Calculated properties

Within SOGGA, MgZnPb₆S₈ (P1̄) (remark: doubtful) is found to have a conduction-band effective mass of 0.24 m_e.
A sheet of Li2TeI6 (R-3) (1 layer) was studied in r²SCAN+rVV10+SOC, where its conduction-band effective mass equals 1.50 m_e.
SrCuO₄ (P1̄) was studied in PBEsol (remark: doubtful: it relaxed to a cell whose proportions differ from the given one's by over 8%), where its conduction-band effective mass equals 1.37 m_e.
Within PBEsol, ZnGePAs (Cc) (remark: doubtful) is found to have a conduction-band effective mass of 0.06 m_e.
AgZn₂AlSe₄ (I4̄2m) was studied in r2SCAN, where its conduction-band effective mass equals 0.14 m_e.
K₃NbO₂S₂ (Fmm2) was studied in rMS-RPBEl (remark: doubtful), where its conduction-band effective mass equals 1.70 m_e.
Within mTASK, YInSe₃ (R3m) is found to have a conduction-band effective mass of 0.25 m_e.
Within r2SCAN, Mg2SnSiAs4 (I-4) is found to have a conduction-band effective mass of 0.14 m_e.
Within PBEsol+D3(BJ), GaAlSe₃ (C2/m) is found to have a conduction-band effective mass of 0.18 m_e.
Ac₄Ag₄O₄SeS₃ (I4mm) was studied in r2SCAN, where its conduction-band effective mass equals 0.27 m_e.
A sheet of CaMgSbI (R-3m) (1 layer) was studied in r²SCAN+D3(BJ)-ATM+SOC, where its conduction-band effective mass equals 0.27 m_e.
Rb₂TeBr₄I₂ (I4/m) was studied in r²SCAN+rVV10, where its conduction-band effective mass equals 0.48 m_e.
Within HISS, RhNbO₄ (P2/c) is found to have a conduction-band effective mass of 0.73 m_e.
Rb₂Cu₂HfTe₄ (C222) was studied in PBEsol, where its conduction-band effective mass equals 0.48 m_e.
A sheet of Pd2GeO6 (C2/m) (1 layer) was studied in r²SCAN+D3(BJ)-ATM, where its conduction-band effective mass equals 1.51 m_e.
Al₂PAs (P2₁/m) was studied in LDA, where its conduction-band effective mass equals 0.19 m_e.
Within rev-vdW-DF2, MoSeTe (P63mc) is found to have a conduction-band effective mass of 0.53 m_e.
Ag₃VS₃Se (R3m) was studied in TASK (remark: doubtful), where its conduction-band effective mass equals 4.14 m_e.
Within PBEsol, CuGa₂S₃Br (P1) (remark: doubtful: it relaxed to a cell whose proportions differ from the given one's by over 8%) is found to have a conduction-band effective mass of 0.21 m_e.
CuSnSbSe₃ (P2₁/m) was studied in HSE06, where its conduction-band effective mass equals 0.21 m_e.
MgCuP (F4̄3m) was studied in optB88-vdW, where its conduction-band effective mass equals 0.10 m_e.
Within LDA, Zr6N6TeS2 (P-31m) (remark: doubtful: the gap is so narrow that the bands may be inverted) is found to have a conduction-band effective mass of 0.42 m_e.
Sn₂Pb₃STe₄ (Imm2) was studied in mBJ (remark: doubtful), where its conduction-band effective mass equals 0.34 m_e.
Within r2SCAN, Ba₂CN₂Br₂ (C2/m) is found to have a conduction-band effective mass of 0.44 m_e.
Within PBEsol, Mg3CdHg4Se8 (C2) is found to have a conduction-band effective mass of 0.32 m_e.
Within vdW-DF, SrBi₂O₆ (P3̄1m) is found to have a conduction-band effective mass of 0.37 m_e.
Within BEEF-vdW, NaScAsPO₇ (P1) is found to have a conduction-band effective mass of 0.84 m_e.
zirconium germanate (P4/nbm) was studied in SCAN, where its conduction-band effective mass equals 1.17 m_e.
KLi₇O₄ (P4̄3m) was studied in PBEsol, where its conduction-band effective mass equals 0.60 m_e.
Within WC, Li₃Ta₂NbCo₃Al₃ (Imm2) (remark: doubtful) is found to have a conduction-band effective mass of 0.34 m_e.
MgCd₂Cl₆ (C2/m) was studied in r²SCAN+D3(BJ), where its conduction-band effective mass equals 0.43 m_e.
Within rVV10, a 2D form of Bi₂OS₂ (C2/m) (2 layers) is found to have a conduction-band effective mass of 0.80 m_e.